Simulation summary

At the LAK level, In₂AlNP₂ (Imm2) (remark: doubtful: it includes the strain energy of another functional's geometry) shows an enthalpy of formation of -0.39 eV atom⁻¹. According to DFT (PBEsol), MgLi₂SiSe₂S₂ (C2) has an enthalpy of formation of -1.06 eV atom⁻¹.